Calculated properties

DFT-r2SCAN predicts that the Cl-Cl pair (Cl off-centre on a vacant Ru site) in ruthenium (Ru) [P6_3/mmc] (supercell, N_sites = 96) (remark: the two sharing one site, which wasn't tried, may be lower) has a Cl–Cl separation in the most stable configuration found of 2.81 Å.
ωB97X-D3(BJ) predicts that the homogeneous gas reaction in which RhCl3 oxidatively adds Cl2 to afford RhCl5 has a length of the reacting Cl–Cl bond in the second reactant of 1.98 Å, a Mayer bond order of the reacting Cl–Cl bond in the second reactant of 1.10 and a Hirshfeld partial charge on Cl at the reaction site of the second reactant of 0 e.